First-principles data

Calculations on the Cu 2p XPS peak of LaCu<sub>2</sub> (space group No. 191) (reference: copper, in space group 225) with DFT-r2SCAN yield a binding energy E<sub>B</sub> (E<sub>F</sub> = 0) of 933.03 eV, a ΔBE of 0.33 eV, an initial-state core-level shift of 0.40 eV and a screening correction to the initial-state core-level shift of -0.07 eV.
With DFT-r2SCAN, we obtain for the S 2p core level of Nb21S8 (space group I4/m) (reference: 2H-TaS2, in space group 194) a binding energy E<sub>B</sub> (E<sub>F</sub> = 0) of 163.67 eV, a ΔBE of 2.86 eV, an initial-state core-level shift of 2.71 eV and a screening correction to the initial-state core-level shift of 0.15 eV.
With DFT-r2SCAN, we obtain for the Zr 3d XPS peak of Zr<sub>4</sub>GaN<sub>2</sub> (space group No. 63) (reference: zirconium, in space group 194) a binding energy E<sub>B</sub> (E<sub>F</sub> = 0) of 179.14 eV, a ΔBE of 0.34 eV, an initial-state core-level shift of 0.16 eV and a screening correction to the initial-state core-level shift of 0.19 eV.
With DFT-r2SCAN, we obtain for the Mo 3d core level of Mo5Ge3 (space group I4/mcm) (reference: molybdenum, in space group 229) a binding energy E<sub>B</sub> (E<sub>F</sub> = 0) of 227.75 eV, a ΔBE of -0.15 eV, an initial-state core-level shift of 0.09 eV and a screening correction to the initial-state core-level shift of -0.23 eV.
Calculations on the Ni 2p core level of GdNiSi2 (space group Cmcm) (reference: NiAl, in space group 221) with DFT-r2SCAN yield a binding energy E<sub>B</sub> (E<sub>F</sub> = 0) of 853.19 eV, a ΔBE of 0.39 eV, an initial-state core-level shift of 0.36 eV and a screening correction to the initial-state core-level shift of 0.03 eV.
With DFT-r2SCAN, we obtain for the Hf 4f XPS peak of Hf<sub>5</sub>Ga<sub>3</sub> (space group No. 193) (reference: hafnium, in space group 194) a binding energy E<sub>B</sub> (E<sub>F</sub> = 0) of 14.06 eV, a ΔBE of -0.14 eV, an initial-state core-level shift of -0.12 eV and a screening correction to the initial-state core-level shift of -0.02 eV.
Calculations on the Sn 3d XPS peak of Ni<sub>4</sub>SnAs<sub>3</sub> (space group No. 44) (reference: white tin, in space group 141) with DFT-r2SCAN yield a binding energy E<sub>B</sub> (E<sub>F</sub> = 0) of 485.05 eV, a ΔBE of 0.15 eV, an initial-state core-level shift of 0.01 eV and a screening correction to the initial-state core-level shift of 0.14 eV.
With DFT-r2SCAN, we obtain for the Ni 2p XPS peak of NiRhP (space group No. 129) (reference: NiAl, in space group 221) a binding energy E<sub>B</sub> (E<sub>F</sub> = 0) of 853.15 eV, a ΔBE of 0.35 eV, an initial-state core-level shift of 0.30 eV and a screening correction to the initial-state core-level shift of 0.05 eV.
With DFT-r2SCAN, we obtain for the Ge 3d XPS peak of SnGe<sub>7</sub> (space group No. 215) (reference: germanium, in space group 227) a binding energy E<sub>B</sub> (E<sub>F</sub> = 0) of 29.34 eV, a ΔBE of -0.02 eV, an initial-state core-level shift of 0.16 eV and a screening correction to the initial-state core-level shift of -0.18 eV.
With DFT-r2SCAN, we obtain for the Ca 2p XPS peak of orthorhombic CaVO<sub>3</sub> (space group No. 62) (reference: calcium, in space group 225) a binding energy E<sub>B</sub> (E<sub>F</sub> = 0) of 345.30 eV, a ΔBE of -0.90 eV, an initial-state core-level shift of -2.73 eV and a screening correction to the initial-state core-level shift of 1.83 eV.
Calculations on the Rh 3d XPS peak of FeSi-type RhSn (reference: rhodium, in space group 225) with DFT-r2SCAN yield a binding energy E<sub>B</sub> (E<sub>F</sub> = 0) of 306.71 eV, a ΔBE of -0.49 eV, an initial-state core-level shift of -0.82 eV and a screening correction to the initial-state core-level shift of 0.33 eV.
With DFT-r2SCAN, we obtain for the Sn 3d core level of epsilon-Cu3Sn (space group Cmcm) (reference: white tin, in space group 141) a binding energy E<sub>B</sub> (E<sub>F</sub> = 0) of 485.15 eV, a ΔBE of 0.25 eV, an initial-state core-level shift of 0.08 eV and a screening correction to the initial-state core-level shift of 0.17 eV.
With DFT-HSE06, we obtain for the Ca 2p3/2 XPS peak of CaFe<sub>2</sub>Si<sub>2</sub> (space group No. 139) a binding energy E<sub>B</sub> (E<sub>F</sub> = 0) of 344.13 eV.
With DFT-r2SCAN, we obtain for the Mn 2p XPS peak of Mn<sub>2</sub>Ga<sub>5</sub> (space group No. 127) (reference: ferromagnetic MnP, in space group 62) a binding energy E<sub>B</sub> (E<sub>F</sub> = 0) of 638.42 eV, a ΔBE of -0.28 eV, an initial-state core-level shift of -0.56 eV and a screening correction to the initial-state core-level shift of 0.28 eV.
Calculations on the O 1s XPS peak of Zr<sub>3</sub>O (space group No. 167) with DFT-HSE06 yield a binding energy E<sub>B</sub> (E<sub>F</sub> = 0) of 531.18 eV.
Calculations on the Au 4f7/2 XPS peak of CaAu<sub>2</sub>Ge<sub>2</sub> (space group No. 139) with DFT-HSE06 yield a binding energy E<sub>B</sub> (E<sub>F</sub> = 0) of 83.82 eV.
Calculations on the Pt 4f XPS peak of Pt<sub>2</sub>Al<sub>3</sub> (space group No. 164) (reference: platinum, in space group 225) with DFT-r2SCAN yield a binding energy E<sub>B</sub> (E<sub>F</sub> = 0) of 72.71 eV, a ΔBE of 1.64 eV, an initial-state core-level shift of 0.76 eV and a screening correction to the initial-state core-level shift of 0.88 eV.
With DFT-r2SCAN, we obtain for the Sn 3d XPS peak of PdSn<sub>2</sub> (space group No. 142) (reference: white tin, in space group 141) a binding energy E<sub>B</sub> (E<sub>F</sub> = 0) of 485.22 eV, a ΔBE of 0.32 eV, an initial-state core-level shift of 0.21 eV and a screening correction to the initial-state core-level shift of 0.11 eV.
Calculations on the Zn 2p3/2 XPS peak of ScPtZn (space group No. 63) with DFT-HSE06 yield a binding energy E<sub>B</sub> (E<sub>F</sub> = 0) of 1018.61 eV.
Calculations on the Ta 4f7/2 XPS peak of TiTaC<sub>2</sub> (space group No. 123) with DFT-HSE06 yield a binding energy E<sub>B</sub> (E<sub>F</sub> = 0) of 23.21 eV.
Calculations on the Co 2p core level of CoNi7Si8 (space group P-1) (reference: CoTe2, in space group 164) with DFT-r2SCAN yield a binding energy E<sub>B</sub> (E<sub>F</sub> = 0) of 778.55 eV, a ΔBE of 0.49 eV, an initial-state core-level shift of 0.50 eV and a screening correction to the initial-state core-level shift of -0.01 eV.
Calculations on the Ba 3d XPS peak of Ba<sub>2</sub>PtInO<sub>6</sub> (space group No. 166) (reference: barium, in space group 229) with DFT-r2SCAN yield a binding energy E<sub>B</sub> (E<sub>F</sub> = 0) of 778.51 eV, a ΔBE of -1.99 eV, an initial-state core-level shift of -3.36 eV and a screening correction to the initial-state core-level shift of 1.37 eV.
With DFT-HSE06, we obtain for the W 4f7/2 XPS peak of tetragonal WSi<sub>2</sub> (remark: The crystal has few states at the Fermi level, so the lifted electron may raise that level in the supercell, and the energy with it. In r2SCAN such crystals' lines lay up to 0.8 eV above those with the electron taken out) a binding energy E<sub>B</sub> (E<sub>F</sub> = 0) of 31.27 eV.
With DFT-r2SCAN, we obtain for the Al 2p XPS peak of L12 ScAl<sub>3</sub> (space group No. 221) (reference: aluminium, in space group 225) a binding energy E<sub>B</sub> (E<sub>F</sub> = 0) of 72.39 eV, a ΔBE of -0.31 eV, an initial-state core-level shift of -0.32 eV and a screening correction to the initial-state core-level shift of 0.02 eV.